{"formula": "Ru (0001), bare", "case": "reaction Hf(NEtMe)4 → C12H31HfN4* + H* (by C-H scission; Hf(NEtMe)4 = tetrakis(ethylmethylamido)hafnium) at a full inhibitor layer of ethanol (bound by EtOH → C2H5O* + ½ H2; 5.7 per nm²), 1.57 nm² cell, gas at 10 Pa", "xc": "transition-state theory on optB88-vdW//r2SCAN+rVV10", "remark": "not checked against measurements; an unconfirmed saddle; the inhibitors move aside, over an unknown barrier; with estimated vibrations", "Arrhenius activation energy at 250 °C, relative to the adsorbed state [eV]": 1.61, "log10 of the rate constant from the adsorbed state in s⁻¹ at 250 °C": -5.7, "log10 of the reaction probability at 250 °C": -18.2}
{"formula": "amorphous ternary oxide containing indium and zinc in a mole ratio of 1 to 2", "case": "In atom (bonded to 5 O; 3.83 Å from the defect) at an O vacancy holding one H (charge +1; as H on metal; the missing O was bonded to 1 In and 2 Zn; nearest metals Zn at 1.9 Å, In at 2.0 Å, Zn at 2.0 Å, In at 3.2 Å and Zn at 3.3 Å)", "xc": "HSE06 on r2SCAN geometries", "remark": "such values missed their lab check, which had only other elements; a learned potential made the glass", "quadrupole coupling constant C_Q of ¹¹⁵In [MHz]": -204}
{"formula": "amorphous phase of In-Ga-Zn-O with 1:3:6 cation stoichiometry", "case": "O atom (neighbours Ga at 1.79 Å (which has 4 O), Zn at 1.89 Å (4 O), Zn at 1.97 Å (5 O)), defect-free, quenched sample 2, 1 eV broadening, energy scale calibrated to ZnO's measured peak", "xc": "r2SCAN with half a core hole", "remark": "not checked against measurements; a learned potential made the glass", "absolute height of the 1st of 2 peaks in the oxygen K-edge absorption spectrum [Mb]": 1.43, "oxygen K-edge photoabsorption cross section at peak 2 of 2 [Mb]": 0.58}
{"formula": "a Si dangling bond (backed by two Si and one O) with P in place of the Si near the interface of Al2O3 on Si(001)", "case": "0.6 Å into the Si from interface 1, the upper (001) face of Si against Al2O3", "xc": "HISS", "remark": "one site in one model; the same calculation in HSE06 missed its lab check", "0/-1 CTL with respect to the VBM of Si [eV]": 0.93}
{"formula": "α-gallium nitride", "case": "iridium atom occupying a gallium lattice site (IrGa)", "xc": "hybrid DFT (HSE06)", "spectral width of the emission at T = 300 K (e⁻ capture, initial q = +2) [eV]": 0.55}
{"formula": "bare RuAl(110)", "case": "surface Al atom (bonded to 6 Ru and 4 Al, and to Ru of the adsorbate; level with the adsorbate-free surface's top heavy atom; one of 2 alike) beside intact adsorbed (2,4-dimethylpentadienyl)(ethylcyclopentadienyl)ruthenium, coverage 1.00 per nm²", "xc": "PBEsol ΔSCF on r2SCAN+rVV10 geometries", "remark": "its lab check passed, but had no case like this; partly dissociated, with a bond stretched by over 18%; its calibration, in a metal, may not carry over", "EB(Al 2p3/2) (EF = 0, calibrated to one experimental line) [eV]": 71.78}
{"formula": "bare (111)-oriented rhodium surface", "case": "N atom (bonded to 2 C and Zr) of intact adsorbed Zr(NMe2)4, coverage 1.01 per nm²", "xc": "r2SCAN ΔSCF on r2SCAN+rVV10 geometries", "remark": "its lab check passed, but had no case like this; the hole is probably overscreened in this small cell; a charge-transfer final state, so the main line may lie higher", "EB(N 1s) (EF = 0, calibrated to one experimental line) [eV]": 397.85}
{"formula": "gas-phase dissociation PH2(NHMe) → PH(NHMe) + H", "xc": "ωB97M-V//ωB97X-D3(BJ)", "remark": "not checked against measurements", "ΔE_diss(0 K) [eV]": 3.20}
{"formula": "tetragonal (P42/nmc) Hf0.5Zr0.5O2 with Ge on 6.25% of the cation sites", "case": "clamped to the polar phase's (111) plane at -3% biaxial strain, in its own lowest orientation, one quasi-random Hf15Zr15Ge2O64 cell", "xc": "r2SCAN+rVV10", "remark": "the tetragonal cell is distorted, and is tetragonal only on average", "mass density [g/cc]": 8.139, "ω_eff of the polar phonons [cm^-1]": 264}
{"formula": "rutile TiO2 with 2 Gd for Ti and 1 O vacancy in 16 formula units", "case": "lowest arrangement found, stress-free, space group P1", "xc": "r2SCAN+rVV10", "remark": "not checked against measurements; the rutile cell is partly reconstructed; the rutile cell can't hold a distortion that may lower it; 4f levels left out", "normalised weight w_O at the valence band edge": 0.98, "fractional contribution of titanium to the conduction band edge": 0.93, "fractional contribution of oxygen to the conduction band edge": 0.06}
{"formula": "wurtzite zinc oxide", "sg": "P6_3mc", "case": "vacancy-mediated carbon diffusion on the oxygen sublattice, path: the lowest for long-range travel, charge 0", "xc": "DFT (r2SCAN)", "remark": "a rival form or path lies close; not checked against measurements", "volume of migration, defined as +∂Em/∂p [Å3]": 4.5, "∂Em/∂ε_biax in the (001) plane, tensile strain positive [meV/%]": 83, "lowest (signed) strain coefficient of the migration energy among orientations, under uniaxial tension along [100] [meV/%]": -49, "maximum strain derivative of the migration barrier over orientations, uniaxial stress along [100] (tensile strain positive) [meV/%]": 94}
{"formula": "amorphous In-Ga-Zn oxide (In:Ga:Zn = 1:1:2)", "case": "O atom (bonded to 1 In, 1 Ga and 2 Zn; 2.89 Å from the defect) at an O vacancy (charge 0; the missing O was bonded to 2 Ga and 1 Zn; nearest metals Ga at 1.4 Å, Ga at 1.4 Å, Zn at 2.1 Å, In at 3.1 Å and Zn at 3.2 Å)", "xc": "HSE06 on r2SCAN geometries", "remark": "such values missed their lab check; a learned potential made the glass; the sign means little, as η is near 1", "C_Q(¹⁷O) [MHz]": 2.27}
{"formula": "gaseous GeH2Ph⁺", "case": "singlet, cation of: dihydrido(phenyl)germanium", "xc": "ωB97X-D3(BJ)", "Hirshfeld charge on Ge [e]": 0.68, "stockholder (Hirshfeld) charge on each H atom attached solely to the central Ge [e]": 0.02, "Hirshfeld charge on the phenyl ligand [e]": 0.29}
{"formula": "tetragonal Nb5Ge3", "case": "r2SCAN structure", "xc": "LAK + Boltzmann transport with a constant mean free path", "remark": "the same calculation in r2SCAN missed its lab check", "apparent charge-carrier density from the modulus of the mean Hall constant at 295 K [×10²² cm⁻³]": 2.07, "Hall mobility per nm of mean free path at 295 K [cm2/V·s]": 1.31}
{"formula": "InGaZnO4 quenched into the amorphous state at 270 K ps⁻¹", "case": "O atom (bonded to 3 In and 1 Zn; 3.98 Å from the defect) at interstitial H (charge +1; as a hydroxyl; nearest metals Zn at 2.5 Å, Ga at 2.6 Å, In at 2.6 Å, Zn at 2.9 Å and In at 3.1 Å)", "xc": "LAK on r2SCAN geometries", "remark": "such values missed their lab check; a learned potential made the glass", "C_Q(¹⁷O) [MHz]": 2.40}
{"formula": "an isolated pair of neutral Kr and Lu atoms", "case": "lowest electronic state found, relative to the separate atoms", "xc": "scalar-relativistic Hartree-Fock", "remark": "not checked against measurements", "pair potential V(r) at r = 0.8 Å [eV]": 533.6, "pair potential V(r) at r = 0.9 Å [eV]": 336.3, "pair potential V(r) at r = 1 Å [eV]": 218.1, "pair potential V(r) at r = 1.1 Å [eV]": 145.5, "pair potential V(r) at r = 1.2 Å [eV]": 99.19, "pair potential V(r) at r = 1.3 Å [eV]": 69.37}
{"formula": "Nb–Ta pair (neutral atoms, isolated)", "case": "lowest electronic state found, spin-unrestricted", "xc": "scalar-relativistic r2SCAN", "⟨S²⟩ at 1.4 Å": 0.00, "⟨S²⟩ at 1.5 Å": 0.00, "⟨S²⟩ at 1.6 Å": 2.00, "⟨S²⟩ at 1.8 Å": 2.01, "⟨S²⟩ at 2 Å": 1.01}
{"formula": "CH2CCH2* → CH2CCH* + H* on the Mo/N-terminated β-Mo2N(001) surface", "xc": "optB88-vdW//rev-vdW-DF2", "remark": "not checked against measurements", "reaction energy with each species adsorbed separately [eV]": 0.05}
{"formula": "ordered PbZr0.5Ti0.5O3", "sg": "R3m", "case": "aluminum atom occupying a titanium lattice site (AlTi)", "xc": "DD-RSH-CAM", "remark": "a lower state may be missing; this method missed its lab check", "(+1/-1) charge transition level above the VBM [eV]": 0.57, "(+1/-1) charge transition level below the CBM [eV]": 3.82}
{"formula": "otherwise H-covered Si(001)-2×1 with rebonded SB steps", "case": "reaction SiH2Cl2(g) → SiH2Cl* + Cl* (dissociative adsorption) at two neighbouring rebonded atoms at a step's foot (bare Ge and bare Ge), 4.73 nm² cell", "xc": "transition-state theory on rev-vdW-DF2//r2SCAN+rVV10", "remark": "r2SCAN+rVV10 missed its lab check on barriers", "log10(k/s⁻¹) from the adsorbed state at 800 °C": 10.7, "log10(k/s⁻¹) from the adsorbed state at 1000 °C": 10.9}
{"formula": "hydroxylated α-Al2O3(0001) (15.3 bridging OH/nm²)", "case": "band of the rock of SiH3 bonded to O (the lower in wavenumber of 2 such; one mode per cell) at the reacting site after the step O-H* + SiH3(NSi2H6) → O-SiH3* + disilazane, 1.4 nm² cell", "xc": "r2SCAN+rVV10", "remark": "not checked against measurements; the product may have lower forms", "IR band intensity per simulation cell (electric field along the surface normal) [km/mol]": 0.0}
{"formula": "the aqueous oxidation of the Si-H bond of SiHF2-H by peracetic acid", "case": "3 further explicit waters, etchant at 1 mol/L, multistep oxidation", "xc": "DLPNO-CCSD(T)/CBS//B3LYP-D4 plus ωB97M-V/SMD solvation", "remark": "this method missed its lab check; the change with temperature is unreliable", "log10 of the per-bond transition state theory rate in s⁻¹ at 80 °C in 1 M etchant": 0.3}
{"formula": "gas-phase DI channel e⁻ + ReO3H → 2e⁻ + ReO3⁺ + H", "xc": "ωB97M-V//ωB97X-D3(BJ)", "remark": "not checked against measurements", "thermochemical onset at 0 K [eV]": 14.19}
{"formula": "the reaction CHNH* → CH* + NH* on Co/Si-terminated CoSi2(110)", "xc": "harmonic transition-state theory on RPBE//rev-vdW-DF2", "log10(k1/s⁻¹), forward step, T = 200 °C": 1.4, "log10(k1/s⁻¹), forward step, T = 300 °C": 3.4, "log10(k1/s⁻¹), forward step, T = 400 °C": 4.8, "log10 of the reverse reaction rate per site in s⁻¹ at unit coverages and 300 °C": -1.0}
{"formula": "4H-silicon carbide", "case": "nickel atom occupying a carbon lattice site (NiC), 4H polytype, quasi-cubic (k) C site, charge +2, Ni relaxed off the site, like an interstitial beside a vacancy", "xc": "hybrid DFT (HSE06)", "remark": "from a small supercell, whose images affect the defect strongly", "distance r(Ni–C) for the 2nd to 3rd nearest of the C atoms adjacent to Ni or to its site before relaxation [angstrom]": 2.14, "Ni–C stretching force constant for the 2nd to 3rd nearest C atoms among the neighbors of Ni and of its initial site [eV/Å²]": 3.8, "d(Ni–Si) for the 4th closest Si atom among the neighbours of Ni and of its initial site [angstrom]": 3.33, "Ni–Si stretching force constant for the 4th nearest Si among the neighbors of Ni and of its initial site [eV/Å²]": -1.7}
{"formula": "AsH3 on the 2×1 reconstructed Ge(100) surface terminated by one Cl per dimer atom", "case": "coverage 0.78 per nm², intact", "xc": "r2SCAN+rVV10", "substrate deformation energy E_def,sub [eV]": 0.00, "deformation energy of the adsorbate [eV]": 0.00, "interaction energy of the strained adsorbate and surface in the distortion/interaction analysis [eV]": -0.16, "non-local dispersion part of the adsorption energy [eV]": -0.10, "ΔZPE of adsorption [eV]": 0.02, "highest harmonic wavenumber of the adsorbate [cm^-1]": 2212}
{"formula": "Sn substituting for one Al atom at a depth of 2.1 Å in Al/Ni-terminated NiAl(110)", "xc": "r2SCAN+rVV10 on rescaled rev-vdW-DF2 geometries", "remark": "the same calculation in rev-vdW-DF2 missed its lab check on pure metals", "impurity formation energy E_form for Sn in place of Al, relative to the elemental solids α-Sn and Al [eV]": 1.67, "solute segregation energy (zero at the corresponding site 4.2 Å deep, negative where this site is more stable) [eV]": -0.02}
{"formula": "Tc–Ta pair (neutral atoms, isolated)", "case": "lowest electronic state found, spin-unrestricted", "xc": "scalar-relativistic r2SCAN", "remark": "spin-contaminated, so the true ground state's may differ", "net unpaired electron count at an internuclear distance of 0.8 Å": 0.00, "net unpaired electron count at an internuclear distance of 0.9 Å": 0.00, "net unpaired electron count at an internuclear distance of 1 Å": 0.00, "net unpaired electron count at an internuclear distance of 1.1 Å": 0.00, "net unpaired electron count at an internuclear distance of 1.2 Å": 0.00, "net unpaired electron count at an internuclear distance of 1.3 Å": 0.00}
{"formula": "the gas-phase dissociative electron attachment e⁻ + AlMe3(NHMe2) → AlMe2(NHMe2) + CH3⁻", "xc": "r2SCAN-D4//ωB97X-D3(BJ)", "remark": "not checked against measurements", "thermochemical onset at 0 K [eV]": 3.51}
{"formula": "amorphous SiO2 with 4.1 OH per nm²", "case": "reaction O-H* + Ru(PhEt)(Et-chd) → O-Ru(PhEt)(Et-chd·H)* (Ru(PhEt)(Et-chd) = (1-ethyl-1,4-cyclohexadiene)(ethylbenzene)ruthenium) at a full inhibitor layer of (dimethylamino)trimethylsilane (bound by SiMe3(NMe2) + H* → SiC3H9* + C2H7N; 2.8 per nm²), less one molecule per cell,, 1.45 nm² cell, gas at 10 Pa", "xc": "transition-state theory on optB88-vdW//r2SCAN+rVV10", "remark": "not checked against measurements; an unconfirmed saddle; one patch of a glass that a learned potential made; the product can fall back, so it assumes a further step that takes 1 s; the slab has a lower form; with estimated vibrations", "base-10 logarithm of the per-site net rate in s⁻¹ at 150 °C, assuming no competing reactions": -12.1, "base-10 logarithm of the per-site net rate in s⁻¹ at 250 °C, assuming no competing reactions": -13.0, "base-10 logarithm of the per-site net rate in s⁻¹ at 350 °C, assuming no competing reactions": -13.5}
{"formula": "reactant complex of the gas-phase protolysis Ti(N(CH3)2)4 + HCOOH → Ti(N(CH3)2)3(HCOO) + HN(CH3)2", "case": "singlet", "xc": "PBE0-D3(BJ)//ωB97X-D3(BJ)", "remark": "not checked against measurements", "relative enthalpy at 298 K (vs. separated reactants) [kJ mol⁻¹]": -50.2}
{"formula": "the gas-phase dissociative ionization e⁻ + SiFBr3 → SiBr3 + F⁺ + 2 e⁻", "xc": "B2GP-PLYP-D3(BJ)//ωB97X-D3(BJ)", "remark": "not checked against measurements", "thermochemical onset at 0 K [eV]": 23.68}